Simulation summary

La2NiS6Sn [Pmc21] / r²SCAN+rVV10 / volumetric mass density: 5.06 g/cm^3 / energy relative to competing phases: 60 meV/atom / cohesive energy per atom: 5.03 eV atom⁻¹ / electronic density of states at the Fermi level N(E_F): 0.10 per eV per atom
Cs2Cm2O5 [C2/m] / DFT (r2SCAN) / ΔE_f: -2.42 eV atom⁻¹